When I₆LuNaRb₂ (Fm3̄m) is calculated with r²SCAN, the r²SCAN energy gap without spin-orbit interaction is 3.81 eV.

We ran r²SCAN on C₃H₂CuN₇ (P2₁/c) and found that its r²SCAN energy gap without spin-orbit interaction is 2.32 eV.